Relaxed structures from a DFT study of interstitial H near the interface of GeO2 on Ge(001)

They can include metastable forms and reference structures, such as a clean host or a free molecule. Learned potentials proposed many of the starting structures, and made any amorphous part.

A periodic cell (Ge124H7O63, charge -1), relaxed in r2SCAN:
194
Lattice="11.3532 0 0 0 11.3532 0 0.4811 -0.3806 28.5721" pbc="T T T"
O 1.395 1.015 0.063
O 5.065 4.822 0.257
H 4.443 9.449 0.302
O 5.874 0.406 0.525
O 3.18 2.908 0.94
H 11.161 5.423 0.908
O 8.668 8.281 0.857
Ge 7.192 1.321 1.321
Ge 2.169 7.482 1.329
Ge 9.887 9.492 1.396
Ge 10.223 4.375 1.524
Ge 2.043 1.685 1.566
Ge 4.289 4.102 1.68
Ge 7.501 7.191 1.696
Ge 3.918 9.225 1.711
Ge 0.34 8.409 2.743
Ge 8.675 11.225 2.692
Ge 0.241 2.818 2.819
Ge 5.937 2.777 2.881
Ge 3.001 5.76 2.912
Ge 3.128 11.251 2.857
Ge 8.802 5.646 3.03
Ge 5.838 8.427 2.977
Ge 10.119 1.327 4.142
Ge 1.556 9.948 4.247
Ge 4.535 1.317 4.291
Ge 7.325 4.191 4.327
Ge 1.624 4.259 4.279
Ge 10.272 7.104 4.306
Ge 7.285 9.917 4.264
Ge 4.515 6.952 4.396
Ge 3.065 2.787 5.636
Ge 3.026 8.479 5.635
Ge 8.75 8.501 5.646
Ge 5.918 -0.056 5.742
Ge 0.162 -0.016 5.668
Ge 8.76 2.743 5.651
Ge 0.24 5.637 5.742
Ge 5.925 5.577 5.784
Ge 1.609 1.397 7.057
Ge 7.339 1.37 7.12
Ge 4.459 4.169 7.133
Ge 10.144 4.194 7.088
Ge 1.657 7.065 7.12
Ge 7.344 7.073 7.089
Ge 4.446 9.868 7.085
Ge 10.125 9.909 7.109
Ge 3.018 -0.044 8.457
Ge 0.214 2.798 8.506
Ge 5.893 2.765 8.523
Ge 3.057 5.628 8.533
Ge 8.728 5.634 8.482
Ge 0.2 8.47 8.501
Ge 5.879 8.457 8.498
Ge 8.722 -0.045 8.551
Ge 4.43 1.351 9.894
Ge 10.159 1.381 9.941
Ge 1.61 4.212 9.937
Ge 7.298 4.238 9.894
Ge 4.481 7.045 9.944
Ge 10.127 7.037 9.912
Ge 1.629 9.89 9.893
Ge 7.27 9.885 9.935
Ge 0.225 -0.071 11.325
Ge 5.802 -0.067 11.325
Ge 3.038 2.773 11.326
Ge 8.732 2.853 11.298
Ge 11.535 5.632 11.337
Ge 8.691 8.445 11.324
Ge 3.044 8.489 11.321
Ge 5.873 5.599 11.351
Ge 7.215 1.459 12.602
Ge 1.652 1.323 12.75
Ge 1.606 7.071 12.707
Ge 10.141 9.859 12.708
Ge 4.417 4.202 12.768
Ge 10.131 4.229 12.788
Ge 7.272 7.028 12.757
Ge 4.404 9.891 12.811
Ge 8.642 0.024 13.893
Ge 0.244 2.75 14.115
Ge 2.969 5.643 14.138
Ge 5.833 2.765 14.161
Ge 8.708 5.674 14.205
Ge 5.81 8.419 14.167
Ge 11.573 8.443 14.175
Ge 3.004 -0.055 14.3
Ge 7.321 9.934 15.317
Ge 10.084 1.3 15.367
Ge 7.234 4.23 15.537
Ge 1.62 4.174 15.567
Ge 4.298 7.071 15.629
Ge 4.522 1.307 15.692
Ge 10.186 7.034 15.651
Ge 1.542 9.86 15.736
Ge 9.156 9.045 16.6
Ge 8.883 2.906 16.711
Ge 10.893 10.86 16.778
Ge 6 -0.22 16.927
Ge 5.649 5.503 16.902
Ge 3.34 3.074 16.959
Ge 11.309 5.283 16.974
Ge 2.918 8.429 17.22
O 9.963 4.174 17.269
O 4.526 4.275 17.537
H 6.846 0.588 17.9
O 8.343 2.104 18.208
O 6.42 6.403 18.239
O 8.306 9.011 18.184
O 10.818 0.274 18.408
H 0.476 5.503 18.38
O 1.996 7.39 18.419
Ge 4.651 9.707 18.371
O 2.545 2.531 18.456
O 10.555 7.589 19.116
O 3.921 11.067 19.254
O 1.101 9.724 19.514
Ge 0.852 7.996 19.608
Ge 9.139 8.518 19.631
O 5.415 8.695 19.63
O 6.981 3.977 19.662
Ge 8.353 2.872 19.764
Ge 6.354 7.232 19.777
Ge 11.139 10.816 19.915
O 9.959 3.498 19.958
Ge 2.758 2.996 20.125
O 4.046 4.159 20.262
O 7.947 7.572 20.458
O 9.767 9.888 20.529
O 1.337 3.812 20.697
Ge 5.682 4.371 20.785
Ge 4.015 0.2 20.914
O 5.763 6.111 21.02
O 11.682 0.62 21.07
O 3.027 1.607 21.132
O 8.111 1.77 21.097
O 5.681 0.56 21.309
Ge 11.057 3.71 21.285
O 1.005 7.595 21.294
O 10.681 5.318 21.806
O 3.44 10.274 21.93
Ge 6.666 1.771 22.085
O 5.98 3.385 22.2
O 5.584 8.403 22.416
Ge 11.569 6.619 22.524
O 10.763 2.633 22.631
Ge 11.346 0.98 22.752
Ge 4.367 9.447 23.152
O 7.523 6.268 23.32
O 10.231 -0.191 23.356
O 1.583 6.094 23.46
Ge 5.959 7.022 23.454
O 10.273 7.349 23.476
O 4.51 5.991 23.555
O 7.102 1.331 23.695
O 3.355 2.987 23.704
O 1.403 0.977 23.774
O 3.124 8.503 23.946
H 3.908 3.646 24.141
Ge 3.038 6.767 24.167
O 5.082 10.677 24.17
Ge 8.992 6.445 24.316
O 9.504 4.769 24.547
Ge 6.654 -0.074 24.628
O 7.998 10.148 24.579
Ge 2.093 2.301 24.689
O 0.91 3.556 24.969
O 5.847 7.927 24.974
Ge 9.628 10.757 24.968
Ge 10.791 4.227 25.62
O 10.51 9.401 25.646
O 2.862 6.351 25.839
O 8.526 7.315 25.773
H 9.601 0.615 25.885
O 2.822 1.671 26.148
O 6.501 0.546 26.253
O 11.256 5.787 26.254
Ge 6.924 7.809 26.332
O 1.52 10.514 26.379
O 10.251 3 26.744
Ge 1.462 6.291 26.9
Ge 11.64 9.426 26.985
Ge 2.663 0.236 27.132
O 6.259 6.514 27.276
O 6.806 9.294 27.255
O 1.059 7.923 27.394
O 4.182 10.747 27.376
Ge 5.933 10.814 27.504
O 8.132 4.429 27.706
H 1.876 5.331 27.981
Ge 9.321 3.243 28.237
O 8.547 1.685 28.535
Ge 6.94 5.466 28.507
O 10.83 9.94 28.451

A periodic cell (Ge124H7O63, charge -1), relaxed in r2SCAN:
194
Lattice="11.3532 0 0 0 11.3532 0 0.4811 -0.3806 28.5721" pbc="T T T"
H 4.33 9.284 0.103
O 4.611 5.325 0.316
O 5.783 0.491 0.575
O 3.114 2.89 0.812
O 8.55 8.284 0.784
H 11.083 5.399 0.92
Ge 7.189 1.328 1.293
Ge 2.013 7.438 1.281
Ge 9.751 9.509 1.319
Ge 1.944 1.683 1.415
Ge 10.104 4.35 1.435
Ge 3.819 9.184 1.524
Ge 4.152 4.131 1.561
Ge 7.411 7.188 1.659
Ge 0.177 8.412 2.648
Ge 0.116 2.776 2.707
Ge 5.886 2.841 2.73
Ge 3.021 11.219 2.71
Ge 8.561 11.19 2.679
Ge 2.83 5.668 2.845
Ge 5.697 8.393 2.894
Ge 8.715 5.618 2.969
Ge 4.473 1.317 4.123
Ge 10.037 1.284 4.078
Ge 1.488 9.906 4.145
Ge 1.448 4.199 4.223
Ge 10.172 7.063 4.244
Ge 7.149 9.88 4.207
Ge 7.224 4.194 4.263
Ge 4.357 6.929 4.301
Ge 2.978 2.745 5.521
Ge 11.432 -0.075 5.586
Ge 8.665 2.717 5.576
Ge 2.926 8.454 5.587
Ge 8.645 8.465 5.575
Ge 5.812 -0.048 5.654
Ge 0.126 5.605 5.701
Ge 5.788 5.551 5.701
Ge 1.541 1.347 6.966
Ge 10.044 4.153 7.04
Ge 7.24 7.032 7.011
Ge 4.369 9.855 7.015
Ge 10.038 9.861 7.041
Ge 7.257 1.338 7.054
Ge 4.362 4.116 7.057
Ge 1.568 7.021 7.068
Ge 2.945 -0.073 8.403
Ge 0.148 2.75 8.431
Ge 8.627 5.594 8.427
Ge 5.811 8.437 8.431
Ge 11.468 8.427 8.45
Ge 8.649 -0.081 8.487
Ge 5.815 2.731 8.463
Ge 2.98 5.582 8.475
Ge 4.367 1.312 9.849
Ge 1.563 9.847 9.835
Ge 10.102 1.333 9.879
Ge 1.55 4.154 9.887
Ge 7.227 4.189 9.851
Ge 4.423 7.004 9.875
Ge 10.047 6.991 9.862
Ge 7.214 9.842 9.889
Ge 8.68 2.8 11.246
Ge 5.751 -0.105 11.281
Ge 11.526 -0.112 11.275
Ge 2.99 2.733 11.301
Ge 5.819 5.568 11.3
Ge 11.47 5.578 11.28
Ge 2.995 8.448 11.261
Ge 8.639 8.406 11.298
Ge 7.184 1.399 12.571
Ge 1.568 7.014 12.639
Ge 1.605 1.266 12.719
Ge 4.396 4.165 12.737
Ge 10.084 4.169 12.744
Ge 7.217 6.98 12.729
Ge 10.112 9.819 12.68
Ge 4.365 9.841 12.769
Ge 8.611 -0.029 13.884
Ge 5.833 2.73 14.135
Ge 11.552 2.694 14.087
Ge 2.944 5.609 14.092
Ge 11.569 8.394 14.127
Ge 8.664 5.609 14.165
Ge 5.767 8.377 14.15
Ge 2.973 -0.112 14.274
Ge 7.312 9.861 15.312
Ge 10.052 1.244 15.371
Ge 1.616 4.117 15.504
Ge 4.513 1.266 15.643
Ge 7.246 4.162 15.563
Ge 4.26 7.025 15.62
Ge 10.173 6.968 15.567
Ge 1.55 9.773 15.734
Ge 9.161 8.945 16.579
Ge 10.883 10.764 16.727
Ge 8.929 2.871 16.783
Ge 6.021 -0.224 16.889
Ge 3.336 3.029 16.921
Ge 11.341 5.264 16.9
Ge 5.633 5.461 16.875
O 10.069 4.104 17.298
Ge 2.949 8.395 17.297
O 4.487 4.256 17.522
H 6.904 0.629 17.797
O 6.39 6.452 18.149
H 0.564 5.616 18.25
O 8.415 8.825 18.195
O 8.473 2.142 18.336
O 10.802 0.148 18.351
O 2.551 2.426 18.388
Ge 4.718 9.717 18.387
O 2.106 7.407 18.578
O 4.004 11.091 19.245
O 10.702 7.487 19.325
O 6.789 3.917 19.552
O 5.545 8.746 19.632
O 1.127 9.718 19.646
Ge 6.377 7.21 19.734
Ge 9.222 8.38 19.682
Ge 8.288 3.019 19.833
Ge 0.983 7.98 19.821
Ge 11.103 10.773 19.906
Ge 2.643 2.911 20.067
O 9.687 3.995 20.16
O 3.892 4.106 20.279
O 1.159 3.718 20.446
O 7.981 7.43 20.44
O 9.741 9.833 20.521
Ge 5.543 4.395 20.708
Ge 4.034 0.205 20.92
O 11.554 0.716 20.94
O 5.626 6.128 20.895
O 2.895 1.512 21.075
O 8.081 1.919 21.17
O 5.651 0.731 21.315
Ge 11.005 3.889 21.309
O 1.288 7.589 21.483
O 3.626 10.154 21.855
O 10.967 5.448 22.025
Ge 6.616 1.93 22.134
O 5.944 3.55 22.187
Ge 11.321 1.089 22.635
O 10.707 2.72 22.558
O 5.819 8.354 22.594
Ge 0.504 6.703 22.819
O 10.153 -0.036 23.225
Ge 4.545 9.447 23.16
O 1.385 0.975 23.642
O 3.487 2.829 23.595
O 10.531 7.583 23.59
O 7.021 1.543 23.768
O 1.879 6.22 23.788
O 7.847 6.374 23.783
Ge 6.264 7.141 23.823
H 3.95 3.597 23.95
O 4.801 6.129 24.021
O 3.348 8.615 24.111
O 5.119 10.814 24.088
Ge 6.634 0.085 24.645
Ge 2.145 2.27 24.571
Ge 3.291 6.924 24.553
O 8.011 10.367 24.589
Ge 9.438 6.653 24.67
O 1.005 3.554 24.785
Ge 9.601 -0.258 24.874
O 10.519 5.357 25.043
O 6.179 8.245 25.195
O 10.506 9.81 25.598
H 9.569 1.026 25.683
O 2.892 1.503 25.974
O 8.896 7.61 26.069
Ge 11.289 4.044 26.173
O 6.499 0.591 26.314
O 3.13 6.757 26.288
O 1.723 10.208 26.445
Ge 7.242 7.948 26.538
O 9.513 3.651 26.612
Ge 11.563 9.477 26.917
Ge 2.716 0.148 27.036
H 11.714 2.79 27.032
O 0.481 7.766 26.974
O 6.596 6.417 27.106
O 0.938 5.106 27.265
Ge 1.755 6.622 27.404
O 4.237 10.704 27.402
Ge 5.976 10.833 27.549
O 6.946 9.341 27.569
Ge 9.1 3.207 28.23
O 10.836 9.963 28.445
O 1.841 0.617 28.48
O 8.724 1.486 28.544
O 7.474 3.866 28.464
Ge 6.753 5.466 28.565

A periodic cell (Ge124H7O63, charge -1), relaxed in r2SCAN:
194
Lattice="11.3532 0 0 0 11.3532 0 0.4811 -0.3806 28.5721" pbc="T T T"
O 5.135 4.665 0.026
H 4.425 9.31 0.129
O 5.791 0.531 0.61
O 3.375 2.545 0.785
O 8.569 8.208 0.821
H 10.976 5.455 1.009
H 1.581 4.562 1.118
Ge 2.03 7.538 1.236
Ge 7.194 1.382 1.321
Ge 9.743 9.47 1.323
Ge 2.008 1.601 1.45
Ge 4.316 3.936 1.427
Ge 3.923 9.167 1.548
Ge 10.133 4.317 1.571
Ge 7.424 7.103 1.699
Ge 2.494 5.312 2.153
Ge 0.2 8.422 2.668
Ge 3.054 11.15 2.75
Ge 8.585 11.188 2.653
Ge 0.193 2.724 2.774
Ge 5.927 2.813 2.868
Ge 5.697 8.253 2.979
Ge 8.712 5.572 3.056
Ge 10.076 1.236 4.085
Ge 4.505 1.252 4.168
Ge 1.577 4.203 4.164
Ge 4.23 6.691 4.165
Ge 1.547 9.85 4.2
Ge 7.181 9.83 4.165
Ge 10.223 7.033 4.255
Ge 7.252 4.176 4.386
Ge 3.057 2.753 5.527
Ge 8.729 2.678 5.611
Ge 3.033 8.366 5.551
Ge 8.695 8.455 5.571
Ge 0.128 11.251 5.602
Ge 0.24 5.592 5.671
Ge 5.791 5.602 5.71
Ge 5.871 11.243 5.663
Ge 1.591 1.351 6.957
Ge 10.137 4.139 7.021
Ge 7.292 7.02 7.018
Ge 4.406 9.811 7.011
Ge 7.302 1.298 7.066
Ge 4.436 4.115 7.077
Ge 1.638 7.017 7.071
Ge 10.086 9.837 7.053
Ge 2.997 -0.083 8.387
Ge 0.204 2.735 8.442
Ge 8.702 5.584 8.407
Ge 5.859 8.421 8.439
Ge 8.694 -0.109 8.501
Ge 5.866 2.707 8.471
Ge 3.023 5.559 8.484
Ge 0.167 8.405 8.454
Ge 7.29 4.178 9.835
Ge 1.608 9.843 9.827
Ge 4.408 1.297 9.853
Ge 10.145 1.32 9.881
Ge 1.596 4.143 9.902
Ge 4.466 6.989 9.878
Ge 10.095 6.976 9.87
Ge 7.251 9.827 9.903
Ge 8.723 2.792 11.247
Ge 0.216 -0.124 11.277
Ge 5.789 -0.114 11.29
Ge 3.035 2.722 11.31
Ge 5.87 5.552 11.291
Ge 11.514 5.568 11.292
Ge 3.037 8.443 11.257
Ge 8.679 8.392 11.303
Ge 7.218 1.4 12.575
Ge 1.606 7.017 12.641
Ge 1.641 1.26 12.724
Ge 4.443 4.16 12.738
Ge 10.119 4.163 12.749
Ge 7.251 6.971 12.729
Ge 10.146 9.814 12.682
Ge 4.397 9.836 12.775
Ge 8.644 -0.028 13.885
Ge 5.873 2.732 14.148
Ge 11.585 2.689 14.09
Ge 2.987 5.613 14.087
Ge 0.246 8.393 14.133
Ge 8.696 5.607 14.166
Ge 5.799 8.371 14.153
Ge 3.009 -0.111 14.281
Ge 7.336 9.866 15.312
Ge 10.076 1.252 15.378
Ge 1.647 4.127 15.492
Ge 7.281 4.174 15.577
Ge 4.287 7.027 15.628
Ge 10.196 6.968 15.572
Ge 4.542 1.274 15.655
Ge 1.571 9.783 15.737
Ge 9.184 8.952 16.579
Ge 10.903 10.775 16.735
Ge 8.967 2.887 16.797
Ge 6.051 -0.217 16.898
Ge 3.356 3.047 16.917
Ge 11.376 5.27 16.897
Ge 5.657 5.467 16.888
O 10.139 4.082 17.337
Ge 2.968 8.409 17.292
O 4.505 4.267 17.541
H 6.936 0.624 17.816
H 0.612 5.647 18.238
O 6.41 6.445 18.18
O 8.416 8.843 18.192
O 8.472 2.162 18.347
O 10.798 0.177 18.359
O 2.539 2.471 18.385
Ge 4.724 9.735 18.383
O 2.12 7.455 18.61
O 3.978 -0.252 19.238
O 10.699 7.52 19.341
O 6.729 3.902 19.559
O 5.532 8.761 19.643
Ge 6.374 7.232 19.746
Ge 9.211 8.411 19.683
O 1.117 9.773 19.688
Ge 8.24 3.026 19.838
Ge 0.976 8.034 19.816
Ge 11.076 10.815 19.919
Ge 2.607 2.965 20.056
O 9.619 4.026 20.188
O 3.836 4.179 20.306
O 1.112 3.764 20.435
O 7.975 7.469 20.459
O 9.725 9.86 20.534
Ge 5.501 4.422 20.716
Ge 3.975 0.236 20.903
O 5.639 6.15 20.926
O 11.485 0.76 20.975
O 2.857 1.561 21.062
O 8.036 1.933 21.185
O 5.598 0.723 21.334
Ge 10.961 3.922 21.298
O 1.25 7.64 21.496
O 3.511 10.22 21.869
O 10.898 5.474 22.042
Ge 6.559 1.937 22.131
O 5.875 3.553 22.189
O 10.711 2.793 22.599
O 5.701 8.425 22.591
Ge 11.226 1.128 22.665
Ge 0.432 6.755 22.784
O 10.011 0.052 23.244
Ge 4.419 9.5 23.171
O 3.4 2.822 23.619
O 10.454 7.574 23.623
O 1.269 0.988 23.707
O 7.718 6.435 23.712
O 6.937 1.558 23.773
O 1.723 6.24 23.849
Ge 6.127 7.188 23.79
H 3.916 3.539 24.006
O 4.683 6.15 23.954
O 3.218 8.625 24.084
O 4.993 10.842 24.136
Ge 3.188 6.937 24.54
Ge 2.098 2.233 24.621
Ge 9.253 6.732 24.622
O 7.888 10.386 24.604
Ge 6.518 0.119 24.668
Ge 9.475 -0.227 24.894
O 1.011 3.561 24.918
O 10.061 5.243 25.076
O 6.031 8.236 25.2
O 10.436 9.84 25.545
H 9.435 1.025 25.742
O 2.81 1.511 26.043
Ge 11.24 4.325 26.005
O 8.742 7.636 26.044
O 6.377 0.679 26.316
O 3.075 6.705 26.265
O 1.671 10.211 26.446
Ge 7.096 8.008 26.558
O 11.786 7.747 26.748
O 10.404 3.003 26.81
Ge 11.498 9.46 26.852
Ge 2.653 0.134 27.095
O 0.837 5.156 27.221
O 6.396 6.603 27.311
Ge 1.702 6.7 27.401
O 4.186 10.713 27.448
O 6.935 9.47 27.5
O 8.226 4.44 27.617
Ge 5.921 10.924 27.584
Ge 9.353 3.22 28.221
Ge 6.987 5.389 28.445
O 10.801 9.876 28.404
O 1.772 0.606 28.528
O 8.521 1.675 28.476

A periodic cell (Ge124H7O63, charge -1), relaxed in r2SCAN:
194
Lattice="11.3532 0 0 0 11.3532 0 0.4811 -0.3806 28.5721" pbc="T T T"
O 10.648 10.385 0.02
H 4.286 9.286 0.054
O 5.821 0.458 0.628
O 5.047 5.441 0.638
O 8.748 8.341 0.781
H 11.134 5.322 0.996
Ge 4.257 3.925 1.283
Ge 2.042 7.41 1.319
Ge 7.213 1.323 1.353
Ge 9.903 9.559 1.41
Ge 2.224 1.922 1.488
Ge 3.853 9.17 1.504
Ge 10.169 4.295 1.586
Ge 7.604 7.232 1.625
Ge 0.18 2.641 2.744
Ge 2.901 5.489 2.655
Ge 0.235 8.369 2.731
Ge 2.956 11.177 2.656
Ge 8.613 11.185 2.715
Ge 5.845 2.771 2.773
Ge 5.761 8.332 2.818
Ge 8.745 5.606 3.025
Ge 4.459 1.203 4.123
Ge 10.059 1.257 4.138
Ge 1.495 4.149 4.186
Ge 4.383 6.824 4.176
Ge 7.175 9.825 4.188
Ge 1.56 9.851 4.192
Ge 7.223 4.148 4.262
Ge 10.22 7.018 4.303
Ge 3.008 2.694 5.505
Ge 8.67 2.685 5.597
Ge 2.987 8.354 5.559
Ge 8.67 8.432 5.588
Ge 0.109 11.222 5.606
Ge 5.792 5.516 5.677
Ge 0.206 5.55 5.709
Ge 5.837 11.242 5.654
Ge 1.57 1.308 6.967
Ge 4.38 4.072 7.045
Ge 10.082 4.113 7.034
Ge 7.251 6.988 7.002
Ge 4.402 9.778 7.005
Ge 7.267 1.295 7.06
Ge 1.619 6.977 7.082
Ge 10.063 9.823 7.059
Ge 0.171 2.704 8.437
Ge 8.655 5.557 8.413
Ge 5.837 8.389 8.441
Ge 2.973 11.225 8.387
Ge 5.825 2.692 8.462
Ge 3.008 5.528 8.485
Ge 0.145 8.383 8.451
Ge 8.666 11.237 8.494
Ge 4.381 1.269 9.845
Ge 7.248 4.152 9.84
Ge 1.582 9.812 9.835
Ge 10.118 1.298 9.885
Ge 1.568 4.113 9.894
Ge 4.443 6.961 9.882
Ge 10.065 6.954 9.86
Ge 7.232 9.807 9.895
Ge 8.693 2.769 11.247
Ge 0.19 -0.147 11.279
Ge 5.767 -0.138 11.283
Ge 3.004 2.689 11.302
Ge 5.842 5.529 11.299
Ge 11.484 5.543 11.282
Ge 3.012 8.414 11.26
Ge 8.658 8.373 11.297
Ge 7.193 1.374 12.575
Ge 1.577 6.988 12.639
Ge 1.616 1.235 12.724
Ge 4.411 4.131 12.734
Ge 10.093 4.14 12.746
Ge 7.231 6.951 12.728
Ge 10.121 9.79 12.684
Ge 4.375 9.813 12.77
Ge 8.619 -0.052 13.888
Ge 5.842 2.706 14.145
Ge 11.56 2.666 14.088
Ge 2.956 5.583 14.085
Ge 5.778 8.351 14.149
Ge 11.573 8.367 14.131
Ge 8.674 5.585 14.165
Ge 2.984 -0.137 14.277
Ge 7.309 9.845 15.318
Ge 10.056 1.226 15.376
Ge 1.618 4.101 15.496
Ge 7.254 4.148 15.569
Ge 10.172 6.947 15.574
Ge 4.268 7.002 15.617
Ge 4.511 1.25 15.655
Ge 1.548 9.758 15.73
Ge 9.162 8.933 16.581
Ge 10.886 10.752 16.738
Ge 8.94 2.861 16.786
Ge 3.327 3.021 16.922
Ge 11.346 5.246 16.899
Ge 5.635 5.444 16.884
Ge 6.021 11.116 16.902
O 10.095 4.07 17.329
Ge 2.95 8.383 17.275
O 4.489 4.237 17.529
H 6.906 0.608 17.816
H 0.577 5.607 18.245
O 6.384 6.421 18.181
O 8.401 8.828 18.197
O 8.465 2.136 18.342
O 10.802 0.148 18.365
O 2.518 2.457 18.399
Ge 4.697 9.711 18.387
O 2.096 7.412 18.575
O 10.679 7.488 19.346
O 3.944 11.057 19.266
O 6.74 3.891 19.554
O 5.511 8.734 19.638
Ge 6.362 7.212 19.745
Ge 9.201 8.396 19.686
O 1.115 9.726 19.682
Ge 8.248 3.009 19.83
Ge 0.967 7.988 19.796
Ge 11.088 10.783 19.923
Ge 2.613 2.958 20.07
O 9.629 4.004 20.193
O 3.843 4.178 20.278
O 1.118 3.746 20.472
O 7.962 7.457 20.461
O 9.727 9.84 20.538
Ge 5.505 4.402 20.708
Ge 3.973 0.212 20.924
O 5.65 6.128 20.938
O 11.53 0.716 20.978
O 2.891 1.565 21.078
O 8.039 1.902 21.165
O 5.607 0.681 21.337
Ge 10.957 3.883 21.322
O 1.274 7.562 21.462
O 3.483 10.238 21.934
Ge 6.567 1.909 22.115
O 10.897 5.418 22.105
O 5.873 3.519 22.174
O 10.674 2.725 22.591
O 5.647 8.417 22.55
Ge 11.297 1.095 22.671
Ge 0.443 6.731 22.774
Ge 4.417 9.507 23.213
O 10.2 -0.073 23.309
O 3.269 3.143 23.476
O 7.706 6.448 23.64
O 10.466 7.588 23.579
O 1.383 1.081 23.654
Ge 6.109 7.181 23.733
O 6.965 1.557 23.759
H 3.857 3.796 23.875
O 4.673 6.139 23.945
O 1.716 6.258 23.877
O 5.049 10.843 24.149
O 3.235 8.631 24.161
Ge 2.136 2.378 24.558
Ge 9.235 6.761 24.551
Ge 3.192 6.929 24.57
O 7.962 10.406 24.605
Ge 6.579 0.12 24.671
Ge 9.546 -0.208 24.939
O 0.926 3.558 24.98
O 9.985 5.266 25.069
O 6.036 8.259 25.126
H 9.473 1.123 25.657
O 10.382 9.901 25.808
O 3.048 1.678 25.871
Ge 11.163 4.376 26.023
O 8.758 7.698 25.954
O 6.455 0.693 26.319
O 3.109 6.595 26.283
O 1.625 10.642 26.412
Ge 7.113 8.041 26.473
O 10.272 3.097 26.828
O 0.71 7.974 26.785
Ge 11.651 9.656 26.957
Ge 2.773 0.429 27.066
O 0.705 5.288 27.22
O 6.494 6.563 27.151
Ge 1.753 6.711 27.44
O 4.2 10.812 27.413
O 6.897 9.453 27.469
H 5.109 3.147 27.581
Ge 5.94 10.946 27.576
O 7.856 4.137 27.832
O 4.641 2.664 28.274
Ge 9.282 3.189 28.293
O 2 1.094 28.467
O 8.65 1.55 28.548
Ge 7.042 5.561 28.49
